First-principles data

| Formula | Theory | Calculated lower sheet's gap [eV] | Calculated upper sheet's gap [eV] |
|---|---|---|---|
| 1L-HfSeS/1L-MoSi2N4 | HSE06 with r2SCAN's spin-orbit shift | 2.396 | 1.411 |
| 1L-HfSe2/1L-SnS | HSE06 with r2SCAN's spin-orbit shift | 2.126 | 1.132 |